Task: estimate the r2SCAN result for BaPd3Ge in Imma.
Answer: average QTAIM charge of Ba 1.34 e, average QTAIM charge of Pd -0.49 e and average QTAIM charge of Ge 0.12 e

Task: estimate the r2SCAN+rVV10 result for Mg4MnTe4Se in I-4.
Answer: average QTAIM charge of Mg 1.62 e, average QTAIM charge of Mn 0.99 e, average QTAIM charge of Te -1.45 e and average QTAIM charge of Se -1.67 e

Q: What does r2SCAN give for Sc2SnSe4 in Cmcm?
A: The average QTAIM charge of Sc is 1.80 e, the average QTAIM charge of Sn is 1.03 e and the average QTAIM charge of Se is -1.16 e.

Q: What does r2SCAN give for B6P in R-3m?
A: The average QTAIM charge of B is 0.13 e and the average QTAIM charge of P is -0.79 e.

Q: What does r2SCAN give for Sc6PtZn5 in Cmmm?
A: The average QTAIM charge of Sc is 1.49 e, the average QTAIM charge of Pt is -2.43 e and the average QTAIM charge of Zn is -1.31 e.

Task: estimate the r2SCAN result for Ga3Sn5 in P4/mmm.
Answer: average QTAIM charge of Ga -0.04 e and average QTAIM charge of Sn 0.02 e

Task: estimate the r2SCAN result for NaVS2 in R3m.
Answer: average QTAIM charge of Na 0.86 e, average QTAIM charge of V 1.56 e and average QTAIM charge of S -1.21 e

Q: What does r2SCAN give for Pa2NiC2 in I4/mmm?
A: The average QTAIM charge of Pa is 1.93 e, the average QTAIM charge of Ni is -0.40 e and the average QTAIM charge of C is -1.73 e.

Q: What does r2SCAN give for Ni2Pt3Au in P4/mmm?
A: The average QTAIM charge of Ni is 0.48 e, the average QTAIM charge of Pt is -0.33 e and the average QTAIM charge of Au is 0.01 e.

Task: estimate the r2SCAN+rVV10 result for Rb2Se2 in P-62m.
Answer: average QTAIM charge of Rb 0.79 e and average QTAIM charge of Se -0.79 e

Q: What does r2SCAN+rVV10 give for Cs2Ce2PuS6 in C2/m?
A: The average QTAIM charge of Cs is 0.82 e, the average QTAIM charge of Ce is 1.95 e, the average QTAIM charge of Pu is 1.87 e and the average QTAIM charge of S is -1.23 e.

Q: What does r2SCAN give for MnPd5Ge in P4/mmm?
A: The average QTAIM charge of Mn is 0.97 e, the average QTAIM charge of Pd is -0.31 e and the average QTAIM charge of Ge is 0.56 e.

Task: estimate the r2SCAN+rVV10 result for Rb2Tl2Se2S in C2/m.
Answer: average QTAIM charge of Rb 0.81 e, average QTAIM charge of Tl 0.56 e, average QTAIM charge of Se -0.91 e and average QTAIM charge of S -0.92 e

Q: What does r2SCAN give for Y3Rh9In3Si2 in P-62m?
A: The average QTAIM charge of Y is 1.74 e, the average QTAIM charge of Rh is -0.91 e, the average QTAIM charge of In is 0.49 e and the average QTAIM charge of Si is 0.75 e.

Q: What does r2SCAN give for TiPdAu4 in C2/m?
A: The average QTAIM charge of Ti is 1.60 e, the average QTAIM charge of Pd is -0.13 e and the average QTAIM charge of Au is -0.37 e.

Task: estimate the r2SCAN result for TaV4Mo5 in P4/mmm.
Answer: average QTAIM charge of Ta 0.51 e, average QTAIM charge of V 0.65 e and average QTAIM charge of Mo -0.62 e

Q: What does r2SCAN give for La2Ni16Cu in R3m?
A: The average QTAIM charge of La is 1.49 e, the average QTAIM charge of Ni is -0.19 e and the average QTAIM charge of Cu is 0.04 e.

Q: What does r2SCAN+rVV10 give for Mn2TeS6 in C2/m?
A: The average QTAIM charge of Mn is 1.33 e, the average QTAIM charge of Te is 1.28 e and the average QTAIM charge of S is -0.66 e.

Q: What does r2SCAN+rVV10 give for KLi3Pa2Se6 in C2/m?
A: The average QTAIM charge of K is 0.78 e, the average QTAIM charge of Li is 0.91 e, the average QTAIM charge of Pa is 2.08 e and the average QTAIM charge of Se is -1.28 e.

Task: estimate the r2SCAN result for Sc4Ir3Pt in P4/mmm.
Answer: average QTAIM charge of Sc 1.64 e, average QTAIM charge of Ir -1.67 e and average QTAIM charge of Pt -1.56 e

Q: What does r2SCAN give for CoNi4Ir in P-1?
A: The average QTAIM charge of Co is 0.34 e, the average QTAIM charge of Ni is 0.07 e and the average QTAIM charge of Ir is -0.61 e.

Q: What does r2SCAN give for NaLi(NO3)2 in C2/c?
A: The average QTAIM charge of Na is 0.90 e, the average QTAIM charge of Li is 0.93 e, the average QTAIM charge of N is 0.91 e and the average QTAIM charge of O is -0.61 e.

Task: estimate the r2SCAN result for Sr2CoN2 in I4/mmm.
Answer: average QTAIM charge of Sr 1.46 e, average QTAIM charge of Co 0.40 e and average QTAIM charge of N -1.66 e

Task: estimate the r2SCAN result for LiCa2IO6 in P21/c.
Answer: average QTAIM charge of Li 0.92 e, average QTAIM charge of Ca 1.63 e, average QTAIM charge of I 3.64 e and average QTAIM charge of O -1.30 e

Q: What does r2SCAN give for Sr2Ag(AsO4)2 in C2/m?
A: The average QTAIM charge of Ag is 1.05 e, the average QTAIM charge of Sr is 1.69 e, the average QTAIM charge of As is 2.76 e and the average QTAIM charge of O is -1.25 e.

Task: estimate the r2SCAN result for NaPdZr2F11 in C2/m.
Answer: average QTAIM charge of Na 0.92 e, average QTAIM charge of Pd 1.41 e, average QTAIM charge of Zr 2.90 e and average QTAIM charge of F -0.74 e

Q: What does r2SCAN give for YScZn2 in P4/mmm?
A: The average QTAIM charge of Y is 1.47 e, the average QTAIM charge of Sc is 1.45 e and the average QTAIM charge of Zn is -1.46 e.

Task: estimate the r2SCAN+rVV10 result for Ba3MnU2S9 in P-3m1.
Answer: average QTAIM charge of Ba 1.58 e, average QTAIM charge of Mn 1.32 e, average QTAIM charge of U 2.11 e and average QTAIM charge of S -1.14 e

Q: What does r2SCAN give for LaAu2In4 in Pnma?
A: The average QTAIM charge of La is 1.44 e, the average QTAIM charge of Au is -1.23 e and the average QTAIM charge of In is 0.25 e.

Task: estimate the r2SCAN result for Au12In3Ga in P4/mmm.
Answer: average QTAIM charge of Au -0.29 e, average QTAIM charge of In 0.91 e and average QTAIM charge of Ga 0.69 e

Q: What does r2SCAN give for GdAg2O4 in C2/c?
A: The average QTAIM charge of Ag is 1.01 e, the average QTAIM charge of Gd is 2.22 e and the average QTAIM charge of O is -1.06 e.

Task: estimate the r2SCAN+rVV10 result for SrCaIrSi in R3m.
Answer: average QTAIM charge of Sr 1.07 e, average QTAIM charge of Ca 0.88 e, average QTAIM charge of Ir -2.45 e and average QTAIM charge of Si 0.49 e